IrCo4Fe (P4/mmm)
functional: r²SCAN, quasi-harmonic to first order
mean linear thermal expansion at 300 K by r2SCAN: 7.5 10⁻⁶/K
mean linear thermal expansion from 300 to 1000 K by r2SCAN: 7.9 10⁻⁶/K
mean Grüneisen parameter at 300 K by r2SCAN: 1.45
thermal pressure coefficient at 300 K by r2SCAN: 4.77 MPa/K

Mg3Nb2O8 (C2/m)
functional: r²SCAN, quasi-harmonic to first order
mean linear thermal expansion at 300 K by r2SCAN: 7.6 10⁻⁶/K
mean linear thermal expansion from 300 to 1000 K by r2SCAN: 9.3 10⁻⁶/K
mean Grüneisen parameter at 300 K by r2SCAN: 0.99
thermal pressure coefficient at 300 K by r2SCAN: 2.55 MPa/K

B21O24N5 (C2)
functional: r²SCAN, quasi-harmonic to first order
remark: relaxed again to a c axis 7% shorter than its try's
mean linear thermal expansion at 300 K by r2SCAN: -1.8 10⁻⁶/K
mean linear thermal expansion from 300 to 1000 K by r2SCAN: 0.6 10⁻⁶/K
mean Grüneisen parameter at 300 K by r2SCAN: -0.01
thermal pressure coefficient at 300 K by r2SCAN: -0.01 MPa/K

cubic aluminium arsenide
functional: r²SCAN, quasi-harmonic to first order
mean linear thermal expansion at 300 K by r2SCAN: 4.5 10⁻⁶/K
mean linear thermal expansion from 300 to 1000 K by r2SCAN: 5.3 10⁻⁶/K
mean Grüneisen parameter at 300 K by r2SCAN: 0.63
thermal pressure coefficient at 300 K by r2SCAN: 1.01 MPa/K
measured: linear thermal expansion coefficient 5.2 10⁻⁶/K (sphalerite, 300 to 1100 K, mean, from lattice parameter data), Grüneisen parameter 0.66 (high-temperature value, thermal expansion)

Li4ZnP2 (R3m)
functional: r²SCAN+rVV10, quasi-harmonic to first order
mean linear thermal expansion at 300 K by r2SCAN: 26.4 10⁻⁶/K
mean Grüneisen parameter at 300 K by r2SCAN: 1.67
thermal pressure coefficient at 300 K by r2SCAN: 4.11 MPa/K

Pr4Na5Ge4O16F (I-4)
functional: r²SCAN, quasi-harmonic to first order
mean linear thermal expansion at 300 K by r2SCAN: 13.8 10⁻⁶/K
mean linear thermal expansion from 300 to 1000 K by r2SCAN: 15.0 10⁻⁶/K
mean Grüneisen parameter at 300 K by r2SCAN: 1.52
thermal pressure coefficient at 300 K by r2SCAN: 3.58 MPa/K

double perovskite IrMgCa2O6
functional: r²SCAN, quasi-harmonic to first order
mean linear thermal expansion at 300 K by r2SCAN: 9.4 10⁻⁶/K
mean linear thermal expansion from 300 to 1000 K by r2SCAN: 11.0 10⁻⁶/K
mean Grüneisen parameter at 300 K by r2SCAN: 1.45
thermal pressure coefficient at 300 K by r2SCAN: 4.03 MPa/K

Al3FeN4 (P63mc)
functional: r²SCAN, quasi-harmonic to first order
mean linear thermal expansion at 300 K by r2SCAN: 3.0 10⁻⁶/K
mean linear thermal expansion from 300 to 1000 K by r2SCAN: 4.8 10⁻⁶/K
mean Grüneisen parameter at 300 K by r2SCAN: 0.73
thermal pressure coefficient at 300 K by r2SCAN: 1.79 MPa/K

hexagonal tungsten silicide
functional: r²SCAN, quasi-harmonic to first order
mean linear thermal expansion at 300 K by r2SCAN: 7.3 10⁻⁶/K
mean linear thermal expansion from 300 to 1000 K by r2SCAN: 8.1 10⁻⁶/K
mean Grüneisen parameter at 300 K by r2SCAN: 1.92
thermal pressure coefficient at 300 K by r2SCAN: 5.07 MPa/K
measured: WSi2 (tetragonal, I4/mmm): linear thermal expansion coefficient 8.2 10⁻⁶/K

ZnFe4Ta2Si (P4/mmm)
functional: r²SCAN+rVV10, quasi-harmonic to first order
mean linear thermal expansion at 300 K by r2SCAN: 6.4 10⁻⁶/K
mean linear thermal expansion from 300 to 1000 K by r2SCAN: 6.9 10⁻⁶/K
mean Grüneisen parameter at 300 K by r2SCAN: 1.62
thermal pressure coefficient at 300 K by r2SCAN: 4.90 MPa/K

Ni6NbTa (P4/mmm)
functional: r²SCAN, quasi-harmonic to first order
mean linear thermal expansion at 300 K by r2SCAN: 9.0 10⁻⁶/K
mean linear thermal expansion from 300 to 1000 K by r2SCAN: 9.5 10⁻⁶/K
mean Grüneisen parameter at 300 K by r2SCAN: 1.93
thermal pressure coefficient at 300 K by r2SCAN: 6.23 MPa/K

GaCu3 (P63/mmc)
functional: r²SCAN, quasi-harmonic to first order
mean linear thermal expansion at 300 K by r2SCAN: 16.9 10⁻⁶/K
mean linear thermal expansion from 300 to 1000 K by r2SCAN: 17.6 10⁻⁶/K
mean Grüneisen parameter at 300 K by r2SCAN: 2.26
thermal pressure coefficient at 300 K by r2SCAN: 7.35 MPa/K